We ran LC-ωPBE-D3(BJ)/SMD//B3LYP-D4 on the aqueous oxidation of the In-P bond of In(OH)2(H2O)-PH2 (a cluster model of InP) by Br2 (3 further explicit waters, etchant at 1 mol/L) (remark: this method missed its lab check; includes the metal's uptake of water; the metal may hold too few waters) and found that its Gibbs free energy of association of the separated reactants into the reactant complex at 25 °C is 9.1 kJ mol⁻¹ and its free energy of the product complex with respect to the isolated reactants at 25 °C is -313.9 kJ mol⁻¹. When the vacancy-In pair (V_Zn–In_Zn) in B4 ZnO (charge 0, spin 1/2, about C1 symmetry, nucleus: Zn with 4 O at 1.94 to 2.00 Å, 2.0 Å from the atom with the most spin) is calculated with DD-PBE0 on HSE06 geometries (remark: the isotropic part lacks core polarization), the isotropic hyperfine coupling constant of ⁶⁷Zn is -19.0 MHz and the axial hyperfine parameter b(⁶⁷Zn) (where A∥ = a + 2b) is -1.82 MHz. We ran HSE06 (relaxed in HSE06) + transition-state theory with r2SCAN prefactors on interstitial H in amorphous In-Ga oxide (In:Ga = 2:1) (mean over sites) (remark: a learned potential made the glass; not checked against measurements) and found that its log10 of the proton hop rate (s⁻¹) to another O, lowest-barrier hop, charge state +1, 100 °C is 4.3, its log10 of the proton hop rate (s⁻¹) to another O, lowest-barrier hop, charge state +1, 250 °C is 6.8 and its log10 of the proton hop rate (s⁻¹) to another O, lowest-barrier hop, charge state +1, 400 °C is 8.2. When the reaction CH4* → CH3* + H* on Ir(111) precovered with 7.8 CH per nm² (1.03 nm² cell) is calculated with optB88-vdW//rev-vdW-DF2 (remark: the same calculation in rev-vdW-DF2 missed its lab check on clean surfaces' barriers), the E_TS − E_IS, with the adsorbed reactant as initial state is 1.22 eV, the transition-state energy relative to the separately adsorbed products is 0.84 eV, the E_TS relative to the gas-phase reactant is 1.00 eV and the transition-state destabilisation relative to the clean surface, both energies referenced to the gas (positive = less stable) is 0.49 eV. We ran B3LYP-D4/C-PCM on Si nitride Si-N scission by H3PO4 (Si(NH2)2F-NHSiH3 cluster, aqueous phase) (1 further explicit water, etchant at 1 mol/L, associative path) (remark: this method missed its lab check; probably overstates the barrier, as another protonated group would leave first; ωB97M-V's Si-N barriers are far below those from measured etch rates) and found that its rise in G at 25 °C evaluated between the same two points as the ωB97M-V barrier is 25.7 kJ mol⁻¹. We ran r²SCAN on the Σ3 (55-7)_1/(-1-13)_2 ATGB (rotation axis [1-10]) in diamond-cubic C (remark: not checked against measurements; a lower structure may exist; may depend on the cell's size) and found that its work of separation of the interface is 7.73 J/m^2. We ran a collision-limit estimate on PBE0-D3(BJ) on the gas-phase reaction SrEt2 → SrEt + Et (remark: not checked against measurements) and found that its common logarithm of an upper bound on the high-pressure-limit rate constant in s⁻¹ at 200 °C is 1.1, its common logarithm of an upper bound on the high-pressure-limit rate constant in s⁻¹ at 300 °C is 4.2 and its common logarithm of an upper bound on the high-pressure-limit rate constant in s⁻¹ at 400 °C is 6.4. We ran ωB97X-D3(BJ) on the product complex of the gas-phase ligand exchange Rh(acac)(cod) + SiH2Cl2 → Rh(cod)Cl + SiH2ClOC(CH3)(CHC(CH3)(O)) (singlet; acac: acetylacetonate, cod: 1,5-cyclooctadiene) and found that its entropy minus the summed entropies of the isolated reactants, all at 1 bar and 298 K is -175.8 J/(mol K), its d(Rh–Cl) of the additional bond between the reactants is 2.45 Å, its Rh-Cl Mayer bond order (extra bond between the reactants) is 0.44 and its total Hirshfeld charge of the reactant 1 fragment is 0.30 e. We ran r2SCAN+rVV10//rev-vdW-DF2 on the reaction Ru(CH3NC(CH3)NCH2)(Me-amd)(CO)2* → Ru(Me-amd)(CO)2* + CH3NC(CH3)NCH2* on Ru(0001) (Me-amd: N,N'-dimethylacetamidinate) (remark: this method puts whole depositions too far uphill) and found that its reaction energy E_rxn, non-interacting separate adsorbates is -0.55 eV. We ran LAK + Boltzmann transport with a constant mean free path on rock-salt HgTe [#225] (r2SCAN structure) (remark: not checked against measurements; without dispersion, so weakly bound layers or chains may lie too far apart; the lattice has imaginary phonons at 295 K in one or more functionals) and found that its transverse orbital magnetoresistance Δρ/ρ at Bλ = 100 T nm (averaged over three axes) is 1.1 %, its transverse orbital magnetoresistance Δρ/ρ at Bλ = 1000 T nm (averaged over three axes) is 46 %, its orbital LMR at B × MFP = 100 T nm (mean of three axes) is 0.35 % and its orbital LMR at B × MFP = 1000 T nm (mean of three axes) is 5.8 %. We ran PBEsol on IL-type (ilmenite) NdScO3 (stress-free) (remark: not checked against measurements; the ilmenite-type cell's phonons weren't tested) and found that its excess energy over the perovskite form is 574.3 meV per formula unit. When a Zn atom (bonded to 4 O at 1.92 to 2.03 Å) in amorphous 1:3:6 indium-gallium-zinc oxide (defect-free, quenched sample 2) is calculated with LAK on r2SCAN geometries (remark: such values missed their lab check; a learned potential made the glass), the zinc-67 quadrupolar coupling C_Q is -16.7 MHz. We ran HSE06 ΔSCF on r2SCAN+rVV10 geometries on a Cl atom (bonded to Si; Cl-Si 2.18 Å; one of 2 alike) of intact adsorbed SiCl4 on amorphous Al2O3 surface with OH at an areal density of 7.2 nm⁻² (coverage 0.90 per nm²) (remark: not checked against measurements; one small patch, and a learned potential made the glass; the surface is metastable, as it has a lower form; a bond of the surface opens) and found that its Cl 2p3/2 binding energy shift relative to Cl bonded to Si in gas-phase SiCl4 is -2.75 eV. We ran r2SCAN+rVV10 + spin-orbit coupling on a vacancy of S beside a vacancy of S in the same plane in free-standing monolayer MoSSe (Janus 2H) (remark: such values missed their lab check) and found that its (−/2−) thermodynamic transition level above the valence band edge is 2.20 eV, its (−/2−) thermodynamic transition level below the conduction band edge is -0.60 eV and its ε(-1/-2) − E_vac is -3.61 eV. When Ge on N's site in β-Si3N4 [P63/m] (on the N site with 3 Si neighbours at a mean 1.73 Å, net spin 1 μB at charge +2 and 0 μB at charge +1) is calculated with DD-r2SCAN (remark: one charge is never the lowest (negative U); such values missed their lab check), the E_rel (q = +2, from the q = +1 geometry) is 0.79 eV, the Huang–Rhys factor S for relaxation in charge state +2 from the geometry of charge state +1 is 13, the effective vibrational energy ħΩ of the charge +2 state along the +2/+1 configuration coordinate is 53 meV, the E_rel (q = +1, from the q = +2 geometry) is 0.96 eV, the Huang–Rhys factor S for relaxation in charge state +1 from the geometry of charge state +2 is 14 and the effective vibrational energy ħΩ of the charge +1 state along the +2/+1 configuration coordinate is 63 meV. We ran RPBE//r2SCAN+rVV10 on the reaction Ni(OCH3)2* + 2 H* (on O) → Ni vacancy holding 2 H + Ni(OCH3)2(g) at a top Ni atom (originally bonded to 5 O) on clean NiO(100) (1.38 nm² cell) (remark: not checked against measurements; another spin state is close in energy) and found that its desorption energy of the etching product is 0.83 eV. When gaseous PbF3 (name: lead trifluoride) is calculated with ωB97M-V//ωB97X-D3(BJ) (remark: not checked against measurements), the vertical ionisation energy (VIE) is 11.85 eV, the ionization energy (adiabatic) is 10.88 eV, the vertical first electron affinity is 4.46 eV, the EA_ad is 5.00 eV and the first VDE of the corresponding monoanion is 5.39 eV. When wurtzite Al0.75Sc0.25N doped with 2.08% B on the cation sites (stress-free, one quasi-random Al35Sc12BN48 cell) is calculated with LDA (remark: the same calculation in HSE06 missed its lab check), the theoretical band gap (counting any defect levels) is 3.27 eV. When the first intermediate in the aqueous cleavage of the Si-O bond of Si(OH)2F-OSiH3 (a cluster model of SiO2) by acid hydrolysis with H3O⁺ (4 further explicit waters, etchant at 1 mol/L, associative path; at this point: adduct) is calculated with B3LYP-D4/C-PCM, the silicon–oxygen separation along the bond to the leaving group is 1.648 Å. We ran rev-vdW-DF2 on NHNH/Rh(111) (remark: this method missed its lab check) and found that its energy of adsorption (negative = exothermic) is -2.01 eV and its E_f (vs. NH3(g), H2(g)) is 1.23 eV. When Cl atom loss from gaseous HfCl3Br to form HfCl2Br is calculated with PBE0-D3(BJ)//ωB97X-D3(BJ) (remark: not checked against measurements), the energy required to break the bond at T = 0 K is 5.18 eV. We ran r²SCAN on an Au interstitial (Au_i) in rutile (TiO2) and found that its net atomic charge of Au from Bader analysis, defect charge state +5 is 1.62 e, its net atomic charge of Au from Bader analysis, defect charge state +3 is 1.12 e and its net atomic charge of Au from Bader analysis, defect charge state +1 is 0.59 e. We ran HSE06 ΔSCF on r2SCAN+rVV10 geometries on a surface Hf atom (bonded to 6 O, and to F of the adsorbate; 1.7 Å below the adsorbate-free surface's top heavy atom; Hf-O 2.12 to 2.26 Å, Hf-adsorbate F 1.97 Å; one of 2 alike) beside reacted NF3 (split into FN (on O) and 2 × F (on Hf)) on hydroxylated (-111) surface of monoclinic HfO2 with 2.3 terminal and 2.3 bridging OH groups per nm² (coverage 0.76 per nm²) (remark: its lab check passed, but had no case like this; other products may be lower; less sure for a transition metal in a compound) and found that its Hf 4f7/2 chemical shift referenced to the substrate's own Hf 4f7/2 line is 0.04 eV. We ran PBEsol on the Σ43 (335)[1-10] symmetric tilt grain boundary in bcc Ta (remark: the same calculation in r2SCAN missed its lab check; a lower structure may exist; may depend on the cell's size) and found that its grain boundary energy is 0.976 J/m^2. We ran HSE06 on r2SCAN geometries on Si3Ge (P-4m2) with Al on 6.25% of the Ge sites (7.5×10²⁰ cm⁻³) (ordered alloy, periodic array of neutral dopants, at the undoped r2SCAN lattice, no spin-orbit coupling) (remark: not checked against measurements) and found that its rigid-band E_V − E_F of the undoped host at the same hole density is 0.277 eV and its rigid-band density of states at the Fermi level of the undoped host at the same hole concentration is 4.4e+21 per eV per cm³. When the surface reaction Mo(OH)F4* + H* ⟶ MoF4* + H2O* on the Mo(110) slab is calculated with r2SCAN+rVV10//rev-vdW-DF2 (remark: the same calculation in rev-vdW-DF2 missed its lab check; a lower path, on which other bonds change too, may exist), the E_a relative to separately adsorbed reactants is 1.93 eV. We ran r²SCAN on a Zn atom (neighbours O at 1.95, 1.96 and 1.97 Å; nearest metal Zn at 2.79 Å; 2.14 Å from the defect) at an O vacancy holding one H (charge 0; as H on metal; the missing O was bonded to 1 In and 2 Zn; nearest metals Zn at 1.8 Å, In at 1.9 Å, Zn at 2.1 Å, Zn at 2.5 Å and Zn at 3.2 Å) in InGaZnO4 in a low-density amorphous state at 5.24 g/cm³ (remark: a learned potential made the glass; this form is never the stable one in HSE06) and found that its s-like net spin within the atom's PAW radius is 0.008 electrons, its p component of the local spin magnetization in the PAW sphere is 0.016 electrons and its net spin of d character in the atom's projector augmented-wave sphere is 0.012 electrons. We ran rev-vdW-DF2//r2SCAN+rVV10 on the reaction Ni* + TMEDA(g) → Ni(TMEDA)* (TMEDA = tetramethylethylenediamine) at the added Ni atom (originally bonded to 4 Cl) on (10-14) surface of NiCl2 with one extra NiCl2 unit (1.44 nm² cell) (remark: not checked against measurements) and found that its ligand uptake energy (negative = exothermic) is -2.24 eV. When the gas-phase dissociative ionization e⁻ + Co(allyl)(CO) → Co(allyl) + CO⁺ + 2 e⁻ is calculated with CCSD(T)//ωB97X-D3(BJ) (remark: not checked against measurements), the E_th (thermochemical, 0 K) is 16.01 eV. When the first transition state in the aqueous cleavage of the Si-O bond of Si(OSiH3)F2-OSiH3 (a cluster model of SiO2) by H2F3⁻ (3 further explicit waters, etchant at 1 mol/L, associative path; at this point: Si-F forms and H transfer) is calculated with ωB97M-V/SMD//B3LYP-D4, the WBI of the Si–O bond to the leaving group is 0.76, the IAO partial charge of the central Si is 2.03 e, the IAO atomic charge on the departing O atom is -1.01 e and the Si-F WBO (bond being formed) is 0.14. When Cu diffusion along the Σ7 (321)[-111] symmetric tilt grain boundary in fcc Au is calculated with PBEsol (remark: the same calculation in r2SCAN missed its lab check), the activation energy for diffusion along [-111] (including any defect formation energy) is 0.90 eV and the activation energy for diffusion along [1-45] (including any defect formation energy) is 0.97 eV. When the gas-phase dissociative electron attachment e⁻ + W(CO)(NH3) → W(NH3)⁻ (as loosely held pieces) + CO is calculated with r2SCAN-D4//ωB97X-D3(BJ) (remark: not checked against measurements), the E_th (thermochemical, 0 K) is 1.61 eV.